Computed values

Compound  System  Functional  new silicon–hydrogen bond length in the product [angstrom]
(2×1)-reconstructed Si(100) carrying one H on every dimer atom  etch step H(g) → H (on the site's own Si), with the surface's Ge-Si parted (the first reaction of H• near the Si-Si dimer bond of (*Ge)2(*SiH)SiH; Ge in place of two of the site's Si neighbours), surface area of 1.18 nm² per cell  r²SCAN+rVV10  1.50